Zinc at the gallium position (Zn_Ga) in monoclinic GaAl2P3 (gallium aluminum phosphide) [P21] (1/4 substitution) was studied in HSE06, where its calculated largest energy gap near the Fermi level equals 2.195 eV and its calculated HOMO-LUMO energy gap ΔE_HL equals 0.000 eV.

A neutral palladium vacancy (V_Pd) (site 5 of 5) in tetragonal Hf-Pd-Ag compound HfPd14Ag [P4/mmm] (simulation box of 32 atoms) was studied in r²SCAN-L, where its density of states within about 0.4 eV of the Fermi energy equals 1.091 states/eV per atom.

Within PET-MAD-S 1.6 (machine-learned potential), rhombohedral Pb7 S6 Te1 [R-3m] is found to have a Voigt–Reuss–Hill shear modulus of 25.89 GPa, a VRH-averaged elastic modulus E of 66.84 GPa, an elastic tensor component C11 of 86.30 GPa, an elastic tensor component C12 of 30.70 GPa, an elastic tensor component C13 of 42.89 GPa and an elastic tensor component C33 of 73.90 GPa.

The (010) surface of RbVCl6 [C2/m] (10.3 Å film) was studied in r2SCAN, where its conduction band minimum below the vacuum level equals 6.4 eV.